DFT results

amorphous InGaZnO4 (cooled at 270 K/ps), O atom (bonded to 1 In, 1 Ga and 2 Zn at 1.91 to 2.29 Å), defect-free, quenched sample 8 by DFT-r2SCAN (remark: such values missed their lab check; a learned potential made the glass) => quadrupole coupling C_Q of ¹⁷O -4.34 MHz, field-gradient asymmetry η 0.67
amorphous 10:1:1 indium-gallium-zinc oxide, O atom (bonded to 2 In and 2 Zn at 1.90 to 2.32 Å), pristine structure from quench run 1 by HSE06 on r²SCAN geometries (remark: such values missed their lab check; a learned potential made the glass) => quadrupole coupling C_Q of ¹⁷O 2.07 MHz
amorphous 5:1:6 indium-gallium-zinc oxide, O atom (bonded to 2 In, 1 Ga and 1 Zn at 1.88 to 2.33 Å), pristine structure from quench run 3 by HSE06 on r²SCAN geometries (remark: such values missed their lab check; a learned potential made the glass) => quadrupole coupling C_Q of ¹⁷O -3.28 MHz
amorphous In-Ga-Zn oxide (In:Ga:Zn = 1:1:4), O atom (bonded to 4 Zn at 1.94 to 1.97 Å), defect-free, quenched sample 3 by r²SCAN with semicore states (remark: such values missed their lab check; a learned potential made the glass) => quadrupole coupling C_Q of ¹⁷O -2.31 MHz